Computed values

La3NiCu3 in Imm2 was studied in r²SCAN, where its imaginary part of the dielectric constant due to interband transitions at 0.5 eV equals 83, its imaginary part of the dielectric constant due to interband transitions at 0.75 eV equals 62, its imaginary part of the dielectric constant due to interband transitions at 1 eV equals 42, its imaginary part of the dielectric constant due to interband transitions at 1.25 eV equals 30, its imaginary part of the dielectric constant due to interband transitions at 1.5 eV equals 24 and its imaginary part of the dielectric constant due to interband transitions at 2 eV equals 16.